DFT results

Formula & Space group & Method & Remark & Formation energy [eV/atom] \\
\hline
tetragonal Ti4CrN5 & #139 & PBEsol & - & -1.7 \\
Ag2MgCl2Br2 & Cmmm & HSE06 & - & -1.1 \\
Hf5Co & Cmmm & PBEsol & - & 0.1 \\
hexagonal La2S2HF & #187 & PBEsol & - & -2.4 \\
cubic Y3GaO & #221 & LDA & - & -1.7 \\
orthorhombic MnSi6 & #63 & optB86b-vdW & doubtful: it includes the strain energy of another functional's geometry & 0.3 \\
cubic Ir2CdGa & #225 & RPA@r²SCAN & doubtful: it includes the strain energy of another functional's geometry & -0.1 \\
Sr2Ag2ZrSe4S & Cm & SevenNet-0 (machine-learned potential) & - & -1.3 \\
trigonal Fe3Al2Si & #164 & PBEsol & - & -0.5 \\
orthorhombic TiVCr2N4 & #25 & r2SCAN & doubtful: it includes the strain energy of another functional's geometry & -1.2 \\
NbIr2Co & Cmcm & rMS-RPBEl & doubtful: it includes the strain energy of another functional's geometry & -0.5 \\
tetragonal CuAl3P2Te2 & #115 & r2SCAN & - & -0.5 \\